[r2SCAN] SrPtAl4Si2 (P4/mmm): electrical resistivity of a square nanowire 8 nm wide at 300 K (r2SCAN) = 58.1 μΩ·cm
[PBEsol] Li3Tc2Si4 (P-3m1, trigonal): heat of formation = -0.28 eV atom⁻¹
[r2SCAN+D4] MoOF4 (P2_1, monoclinic): heat of formation = -2.63 eV atom⁻¹; vs experiment: MoOF4 (P21/c): formation enthalpy = -1380 kJ/mol
[r2SCAN, for the best-conducting or the mean polarisation] ZrNbSb (I4/mmm): energy of the lowest-lying plasmon mode for the most conducting or the mean polarization = 18.47 eV
[r2SCAN] wurtzite-derived Zn2PN3: volume per atom = 10.4 A^3/atom
[PBEsol, at 300 K with vibrations] Ti2Ta (P6/mmm, hexagonal): atomic volume at 300 K with phonon contributions (PBEsol) = 17.05 A^3/atom
[HSE06] Ba2Cu2HfSe5 (C2/m, monoclinic): calculated bandgap energy = 0.75 eV
[r2SCAN+rVV10] ZrSb (P6_3/mmc, hexagonal): volume per atom = 25.3 A^3/atom
[r2SCAN, of the electrons alone, at long wavelengths] NaBrO2 (C2/c): optical refractive index = 1.766, refractive index anisotropy (Δn) = 0.340
[r2SCAN] Na18PdO8 (P-31m, trigonal): magnetic moment = 0.00 μB per atom
[r2SCAN] Ta2AuBe2 (Immm, orthorhombic): magnetic moment = 0.00 μB per atom
[r2SCAN, of the electrons alone, at long wavelengths] K5Ti3O6F5 (P2_1, monoclinic): optical refractive index = 1.822, refractive index anisotropy (Δn) = 0.344